Computed values

[r2SCAN on HSE06 geometries] 3C-SiC (space group #216), antisite C on the Si sublattice neighboring antisite C on the Si sublattice, 3C polytype, charge +1, spin 1/2, about Cs symmetry, nucleus: C with 1 C at 1.67 Å and 3 Si at 1.92 to 1.93 Å, 2.53 Å from the atom with the most spin (remark: in a test radical the isotropic part was over 25% off the all-electron value): isotropic HFCC for ¹³C = 51.2 MHz, dipolar ¹³C hyperfine coupling constant T (A∥ = a_iso + 2T) = 5.79 MHz